Computed values

β-Si3N4 in P63/m, no. 176, Ge atom occupying a Si lattice site next to a N vacancy, charge 0, spin 1/2, on the N site with 3 Si at a mean 1.73 Å, about Cs symmetry, nucleus: N with 3 Si at 1.71 to 1.72 Å, 4.69 Å from the atom with the most spin | DFT-HSE06 | smallest-magnitude principal value of the ¹⁴N hyperfine tensor 19.3 MHz | ¹⁴N principal hyperfine coupling constant (middle by magnitude) 19.6 MHz | ¹⁴N hyperfine A-tensor eigenvalue with the largest absolute value 32.2 MHz | part of the ¹⁴N hyperfine constant a_iso due to core-electron spin polarization -3.86 MHz